First-principles data

At the HSE level, the (110) face of cubic LaAgInGa (F-43m) (12.6 Å film) (remark: doubtful: it includes the strain energy of another functional's geometry) shows a surface energy of 0.71 J/m².

At the r²SCAN level, the (001) surface of MnAlSi (P4/nmm) (11.4 Å film) (remark: doubtful) shows a surface energy of 1.67 J/m².

According to GGA-PBEsol, the (311) face of cubic La₂NiGa₆ (Fm-3m) (10.6 Å film) (remark: doubtful: the cell, or its vacuum, may be too small for this result) has a surface energy of 1.13 J/m².

At the rMS-RPBEl level, the (010) surface of BaCaSi (Pnma) (12.5 Å film) (remark: doubtful: it includes the strain energy of another functional's geometry) shows a surface energy of 0.62 J/m².